Calculated properties

crystal; case; method; remark; result
gaseous HfF(NH2); name: amidofluorohafnium; ωB97M-V//ωB97X-D3(BJ); -; "Hf 5d share of the extra electron's orbital in the relaxed anion 90 %; share of the extra electron's orbital in the relaxed anion that lies outside the free atoms' occupied shells 9 %; root-mean-square radius of the extra electron's orbital in the relaxed anion 1.7 Å"
gaseous HfCl(NH2)3; name: triamidochlorohafnium; ωB97M-V//ωB97X-D3(BJ); the ion is at best metastable; "Hf 5d share of the extra electron's orbital in the relaxed anion 45 %; Hf 6s share of the extra electron's orbital in the relaxed anion 32 %; N 2p share of the extra electron's orbital in the relaxed anion 6 %; share of the extra electron's orbital in the relaxed anion that lies outside the free atoms' occupied shells 13 %; root-mean-square radius of the extra electron's orbital in the relaxed anion 2.1 Å"
gaseous HfFCl; name: chlorofluorohafnium; ωB97M-V//ωB97X-D3(BJ); -; "Hf 5d share of the extra electron's orbital in the relaxed anion 90 %; share of the extra electron's orbital in the relaxed anion that lies outside the free atoms' occupied shells 6 %; root-mean-square radius of the extra electron's orbital in the relaxed anion 1.5 Å"
gaseous HfBr3; name: hafnium tribromide; ωB97M-V//ωB97X-D3(BJ); -; "Hf 5d share of the extra electron's orbital in the relaxed anion 56 %; Hf 6s share of the extra electron's orbital in the relaxed anion 38 %; share of the extra electron's orbital in the relaxed anion that lies outside the free atoms' occupied shells 6 %; root-mean-square radius of the extra electron's orbital in the relaxed anion 2.0 Å"
gaseous Hf(NEtMe)4; name: tetrakis(ethylmethylamido)hafnium (TEMAH); ωB97M-V//ωB97X-D3(BJ); "more diffuse functions might bind the anion more; the ion is at best metastable"; "Hf 5d share of the extra electron's orbital in the relaxed anion 72 %; Hf 6s share of the extra electron's orbital in the relaxed anion 14 %; root-mean-square radius of the extra electron's orbital in the relaxed anion 2.0 Å"
gaseous Hf(OEt)4; name: tetraethoxohafnium; ωB97M-V//ωB97X-D3(BJ); the ion is at best metastable; "Hf 5d share of the extra electron's orbital in the relaxed anion 48 %; Hf 6s share of the extra electron's orbital in the relaxed anion 34 %; O 2p share of the extra electron's orbital in the relaxed anion 5 %; share of the extra electron's orbital in the relaxed anion that lies outside the free atoms' occupied shells 9 %; root-mean-square radius of the extra electron's orbital in the relaxed anion 2.0 Å"
gaseous HfCl3(NCO); name: trichloro(isocyanato)hafnium; ωB97M-V//ωB97X-D3(BJ); -; "Hf 5d share of the extra electron's orbital in the relaxed anion 61 %; Hf 6s share of the extra electron's orbital in the relaxed anion 20 %; Cl 3p share of the extra electron's orbital in the relaxed anion 7 %; share of the extra electron's orbital in the relaxed anion that lies outside the free atoms' occupied shells 8 %; root-mean-square radius of the extra electron's orbital in the relaxed anion 1.8 Å"
gaseous Hf(SiCl3)Cl3; name: trichloro(trichlorosilyl)hafnium; ωB97M-V//ωB97X-D3(BJ); -; "Hf 5d share of the extra electron's orbital in the relaxed anion 65 %; Cl 3p share of the extra electron's orbital in the relaxed anion 12 %; Hf 6s share of the extra electron's orbital in the relaxed anion 6 %; share of the extra electron's orbital in the relaxed anion that lies outside the free atoms' occupied shells 12 %; root-mean-square radius of the extra electron's orbital in the relaxed anion 1.8 Å"
gaseous HfCp(NMe2)2; name: (cyclopentadienyl)bis(dimethylamido)hafnium; ωB97M-V//ωB97X-D3(BJ); "more diffuse functions might bind the anion more; the ion is at best metastable"; "Hf 5d share of the extra electron's orbital in the relaxed anion 55 %; Hf 6s share of the extra electron's orbital in the relaxed anion 24 %; C 2p share of the extra electron's orbital in the relaxed anion 13 %; share of the extra electron's orbital in the relaxed anion that lies outside the free atoms' occupied shells 6 %; root-mean-square radius of the extra electron's orbital in the relaxed anion 2.4 Å"
gaseous HfHCl2; name: dichlorohydridohafnium; ωB97M-V//ωB97X-D3(BJ); -; "Hf 5d share of the extra electron's orbital in the relaxed anion 57 %; Hf 6s share of the extra electron's orbital in the relaxed anion 35 %; share of the extra electron's orbital in the relaxed anion that lies outside the free atoms' occupied shells 6 %; root-mean-square radius of the extra electron's orbital in the relaxed anion 2.0 Å"
gaseous Hf(tBu)Cl3; name: (tert-butyl)trichlorohafnium; ωB97M-V//ωB97X-D3(BJ); -; "Hf 5d share of the extra electron's orbital in the relaxed anion 66 %; Hf 6s share of the extra electron's orbital in the relaxed anion 17 %; Cl 3p share of the extra electron's orbital in the relaxed anion 7 %; share of the extra electron's orbital in the relaxed anion that lies outside the free atoms' occupied shells 8 %; root-mean-square radius of the extra electron's orbital in the relaxed anion 1.8 Å"
gaseous HfCpMe3; name: (cyclopentadienyl)trimethylhafnium; ωB97M-V//ωB97X-D3(BJ); the ion is at best metastable; "Hf 5d share of the extra electron's orbital in the relaxed anion 64 %; C 2p share of the extra electron's orbital in the relaxed anion 19 %; H 1s share of the extra electron's orbital in the relaxed anion 6 %; Hf 6s share of the extra electron's orbital in the relaxed anion 5 %; share of the extra electron's orbital in the relaxed anion that lies outside the free atoms' occupied shells 6 %; root-mean-square radius of the extra electron's orbital in the relaxed anion 2.0 Å"
gaseous HfF; name: hafnium monofluoride; ωB97M-V//ωB97X-D3(BJ); "more diffuse functions might bind the anion more; the ion is at best metastable"; "Hf 5d share of the extra electron's orbital in the relaxed anion 35 %; share of the extra electron's orbital in the relaxed anion that lies outside the free atoms' occupied shells 63 %; root-mean-square radius of the extra electron's orbital in the relaxed anion 3.2 Å"
gaseous HfBr(NMe2); name: bromo(dimethylamido)hafnium; ωB97M-V//ωB97X-D3(BJ); -; "Hf 5d share of the extra electron's orbital in the relaxed anion 92 %; share of the extra electron's orbital in the relaxed anion that lies outside the free atoms' occupied shells 6 %; root-mean-square radius of the extra electron's orbital in the relaxed anion 1.6 Å"
gaseous HfCpMe; name: (cyclopentadienyl)(methyl)hafnium; ωB97M-V//ωB97X-D3(BJ); -; "Hf 5d share of the extra electron's orbital in the relaxed anion 76 %; C 2p share of the extra electron's orbital in the relaxed anion 12 %; Hf 6s share of the extra electron's orbital in the relaxed anion 7 %; root-mean-square radius of the extra electron's orbital in the relaxed anion 1.9 Å"
gaseous HfCp(NH2)3; name: triamido(cyclopentadienyl)hafnium; ωB97M-V//ωB97X-D3(BJ); the ion is at best metastable; "Hf 5d share of the extra electron's orbital in the relaxed anion 52 %; Hf 6s share of the extra electron's orbital in the relaxed anion 23 %; N 2p share of the extra electron's orbital in the relaxed anion 8 %; C 2p share of the extra electron's orbital in the relaxed anion 6 %; share of the extra electron's orbital in the relaxed anion that lies outside the free atoms' occupied shells 10 %; root-mean-square radius of the extra electron's orbital in the relaxed anion 2.3 Å"
gaseous HfCp2Br; name: bromobis(cyclopentadienyl)hafnium; ωB97M-V//ωB97X-D3(BJ); -; "Hf 5d share of the extra electron's orbital in the relaxed anion 57 %; C 2p share of the extra electron's orbital in the relaxed anion 28 %; Hf 6s share of the extra electron's orbital in the relaxed anion 10 %; root-mean-square radius of the extra electron's orbital in the relaxed anion 2.1 Å"
gaseous HfCp(OMe)3; name: (cyclopentadienyl)trimethoxohafnium; ωB97M-V//ωB97X-D3(BJ); the ion is at best metastable; "Hf 5d share of the extra electron's orbital in the relaxed anion 59 %; Hf 6s share of the extra electron's orbital in the relaxed anion 23 %; C 2p share of the extra electron's orbital in the relaxed anion 7 %; O 2p share of the extra electron's orbital in the relaxed anion 6 %; root-mean-square radius of the extra electron's orbital in the relaxed anion 2.0 Å"
gaseous HfH2F; name: fluorodihydridohafnium; ωB97M-V//ωB97X-D3(BJ); -; "Hf 5d share of the extra electron's orbital in the relaxed anion 60 %; Hf 6s share of the extra electron's orbital in the relaxed anion 33 %; share of the extra electron's orbital in the relaxed anion that lies outside the free atoms' occupied shells 6 %; root-mean-square radius of the extra electron's orbital in the relaxed anion 2.1 Å"
gaseous Hf(SH)2; name: bis(sulfanyl)hafnium; ωB97M-V//ωB97X-D3(BJ); -; "Hf 5d share of the extra electron's orbital in the relaxed anion 91 %; share of the extra electron's orbital in the relaxed anion that lies outside the free atoms' occupied shells 5 %; root-mean-square radius of the extra electron's orbital in the relaxed anion 1.6 Å"
gaseous HfI; name: hafnium monoiodide; ωB97M-V//ωB97X-D3(BJ); -; "Hf 5d share of the extra electron's orbital in the relaxed anion 87 %; share of the extra electron's orbital in the relaxed anion that lies outside the free atoms' occupied shells 9 %; root-mean-square radius of the extra electron's orbital in the relaxed anion 1.7 Å"
gaseous HfH3Cl; name: chlorotrihydridohafnium; ωB97M-V//ωB97X-D3(BJ); -; "Hf 5d share of the extra electron's orbital in the relaxed anion 83 %; Hf 6s share of the extra electron's orbital in the relaxed anion 7 %; share of the extra electron's orbital in the relaxed anion that lies outside the free atoms' occupied shells 7 %; root-mean-square radius of the extra electron's orbital in the relaxed anion 1.7 Å"
gaseous Hf(vinyl)(OMe)3; name: trimethoxo(vinyl)hafnium; ωB97M-V//ωB97X-D3(BJ); the ion is at best metastable; "Hf 5d share of the extra electron's orbital in the relaxed anion 39 %; Hf 6s share of the extra electron's orbital in the relaxed anion 26 %; C 2p share of the extra electron's orbital in the relaxed anion 6 %; share of the extra electron's orbital in the relaxed anion that lies outside the free atoms' occupied shells 21 %; root-mean-square radius of the extra electron's orbital in the relaxed anion 2.5 Å"
gaseous HfCl2; name: hafnium dichloride; ωB97M-V//ωB97X-D3(BJ); -; "Hf 5d share of the extra electron's orbital in the relaxed anion 90 %; Hf 6s share of the extra electron's orbital in the relaxed anion 4 %; share of the extra electron's orbital in the relaxed anion that lies outside the free atoms' occupied shells 6 %; root-mean-square radius of the extra electron's orbital in the relaxed anion 1.5 Å"
gaseous HfEt(NMe2)3; name: tris(dimethylamido)(ethyl)hafnium; ωB97M-V//ωB97X-D3(BJ); the ion is at best metastable; "Hf 5d share of the extra electron's orbital in the relaxed anion 48 %; Hf 6s share of the extra electron's orbital in the relaxed anion 20 %; C 2p share of the extra electron's orbital in the relaxed anion 4 %; share of the extra electron's orbital in the relaxed anion that lies outside the free atoms' occupied shells 17 %; root-mean-square radius of the extra electron's orbital in the relaxed anion 2.5 Å"
gaseous HfI(NMe2); name: (dimethylamido)iodohafnium; ωB97M-V//ωB97X-D3(BJ); -; "Hf 5d share of the extra electron's orbital in the relaxed anion 91 %; share of the extra electron's orbital in the relaxed anion that lies outside the free atoms' occupied shells 6 %; root-mean-square radius of the extra electron's orbital in the relaxed anion 1.6 Å"
gaseous Hf(EtCp)(NMe2)2; name: bis(dimethylamido)(ethylcyclopentadienyl)hafnium; ωB97M-V//ωB97X-D3(BJ); more diffuse functions might bind the anion more; "Hf 5d share of the extra electron's orbital in the relaxed anion 53 %; Hf 6s share of the extra electron's orbital in the relaxed anion 23 %; C 2p share of the extra electron's orbital in the relaxed anion 14 %; share of the extra electron's orbital in the relaxed anion that lies outside the free atoms' occupied shells 6 %; root-mean-square radius of the extra electron's orbital in the relaxed anion 2.5 Å"
gaseous HfCp; name: (cyclopentadienyl)hafnium; ωB97M-V//ωB97X-D3(BJ); more diffuse functions might bind the anion more; "Hf 5d share of the extra electron's orbital in the relaxed anion 80 %; C 2p share of the extra electron's orbital in the relaxed anion 16 %; share of the extra electron's orbital in the relaxed anion that lies outside the free atoms' occupied shells 4 %; root-mean-square radius of the extra electron's orbital in the relaxed anion 1.8 Å"
gaseous HfI3; name: hafnium triiodide; ωB97M-V//ωB97X-D3(BJ); "a ground state's spin is unsure; spin-contaminated"; "Hf 5d share of the extra electron's orbital in the relaxed anion 62 %; Hf 6s share of the extra electron's orbital in the relaxed anion 28 %; I 5p share of the extra electron's orbital in the relaxed anion 4 %; share of the extra electron's orbital in the relaxed anion that lies outside the free atoms' occupied shells 7 %; root-mean-square radius of the extra electron's orbital in the relaxed anion 1.9 Å"
gaseous HfCl2(NH3); name: amminedichlorohafnium; ωB97M-V//ωB97X-D3(BJ); -; "Hf 5d share of the extra electron's orbital in the relaxed anion 84 %; Hf 6s share of the extra electron's orbital in the relaxed anion 5 %; share of the extra electron's orbital in the relaxed anion that lies outside the free atoms' occupied shells 9 %; root-mean-square radius of the extra electron's orbital in the relaxed anion 1.6 Å"
gaseous Hf(NMe2)3(OiPr); name: tris(dimethylamido)(isopropoxo)hafnium; ωB97M-V//ωB97X-D3(BJ); the ion is at best metastable; "Hf 5d share of the extra electron's orbital in the relaxed anion 42 %; Hf 6s share of the extra electron's orbital in the relaxed anion 26 %; N 2p share of the extra electron's orbital in the relaxed anion 4 %; share of the extra electron's orbital in the relaxed anion that lies outside the free atoms' occupied shells 19 %; root-mean-square radius of the extra electron's orbital in the relaxed anion 2.4 Å"
gaseous Hf(vinyl)Cl3; name: trichloro(vinyl)hafnium; ωB97M-V//ωB97X-D3(BJ); -; "Hf 5d share of the extra electron's orbital in the relaxed anion 63 %; Hf 6s share of the extra electron's orbital in the relaxed anion 14 %; Cl 3p share of the extra electron's orbital in the relaxed anion 7 %; C 2p share of the extra electron's orbital in the relaxed anion 7 %; share of the extra electron's orbital in the relaxed anion that lies outside the free atoms' occupied shells 9 %; root-mean-square radius of the extra electron's orbital in the relaxed anion 1.9 Å"